Simulation summary

compound  space group  theory  incompressibility [GPa]
Rb6HgSe4  P63mc  r2SCAN+rVV10  20
Pd2TaAl  P4/mmm, #123  r2SCAN  199
Ca2Ni2Si  Fdd2, #43  r2SCAN  72
Ba2AuP  R-3m, #166  r2SCAN+rVV10  30
La3SbAsO  P21/m, #11  r2SCAN+rVV10  56
Zr6GaBi2  P-62m, #189  r2SCAN  107
Co2FeF6  P42/mnm, #136  r2SCAN+U  115
CsCu3TiSe4  P21/m, #11  r2SCAN+rVV10  29
C6H12MnN8O2  C2/c  r2SCAN+rVV10  20
Ni6Zn5Si  Immm, #71  r2SCAN  175
conichalcite calcium copper arsenate hydroxide  -  r2SCAN  93
Hf2Hg  I4/mmm  r2SCAN  123